Simulation summary

| formula | symmetry | method | result |
|---|---|---|---|
| Mg2InSbO6 | No. 146 | r2SCAN shifted to the HSE06 gap | direct absorption edge (α = 1 μm⁻¹) 4.26 eV; computed excess of the optical onset over the energy gap 0.19 eV; direct absorption edge (α = 10 μm⁻¹) 4.99 eV; direct-transition absorption coefficient α(589 nm) 0.00 per μm; maximum theoretical PV efficiency for a 0.5-micrometer-thick absorber (direct absorption only) 0.0 % |
| NaIn2VCl6 | No. 58 | r2SCAN+U+rVV10 | number of electrons in occupied 5s states per In atom 1.9; occupied In 5s band center relative to the valence band maximum -1.86 eV; number of electrons in occupied 5p states per In atom 0.7; number of electrons in occupied 3d states per V atom 3.4; occupied V 3d band center relative to the valence band maximum -2.00 eV; number of electrons in occupied 3p states per Cl atom 5.5 |
| FeSe4O10 | No. 30 | r2SCAN+U | number of electrons in occupied 3d states per Fe atom 5.6; occupied Fe 3d band center relative to the valence band maximum -5.96 eV; number of electrons in occupied 4p states per Se atom 2.0; occupied Se 4p band center relative to the valence band maximum -5.02 eV; number of electrons in occupied 2p states per O atom 4.8; occupied O 2p band center relative to the valence band maximum -2.81 eV |
| Y7OsBr12 | No. 148 | r2SCAN+rVV10 | maximum ρλ over the transport axes 278 ×10⁻¹⁶ Ω m²; charge-current spin polarization Pj -100 % |
| Ba2YScO5 | No. 36 | DFT (r2SCAN) | pressure coefficient of the band gap dE_g/dP -10.4 meV/GPa; computed derivative of the band gap with respect to ln V 0.60 eV; computed dE_g^dir/d ln V 1.32 eV; hydrostatic bulk modulus 57.5 GPa |
| BaLa4Se5 | C2/m | r2SCAN+rVV10 | ε2^inter(0.5 eV) 44; ε2^inter(0.75 eV) 9.2; ε2^inter(1 eV) 3.9; ε2^inter(1.25 eV) 2.3; ε2^inter(1.5 eV) 1.9; ε2^inter(2 eV) 2.8 |
| BaRhF5 | P212121 | r2SCAN shifted to the HSE06 gap | refractive index along the a axis at 589 nm 1.71; n (E ∥ b, λ = 589 nm) 1.69; refractive index along the c axis at 589 nm 1.73 |
| BaLa5S8 | No. 82 | DFT (r2SCAN) | occupied S 3p band center relative to the Fermi level -4.41 eV |
| CaMgS2 | No. 166 | r2SCAN with spin–orbit coupling | valence-band ΔSO 0.090 eV; spin-splitting energy ΔE (VB) 0.00 meV; valence-band spin-splitting strength αv 0.00 eV Å; CB spin splitting 0.00 meV; conduction-band spin-splitting constant α 0.00 eV Å |
| SrAg2V4O12 | No. 125 | hybrid DFT (HSE06) | computed smallest valence-to-conduction band separation at the same k-point 3.33 eV; computed Eg^SOC 3.30 eV |
| Sc2IrSi2 | No. 12 | DFT (r2SCAN) | maximum ρλ over the transport axes 31.5 ×10⁻¹⁶ Ω m² |
| Ag6F5 | No. 12 | DFT (r2SCAN) | real dielectric function ε1(633 nm) 3.4; ε″(633 nm) 5.2 |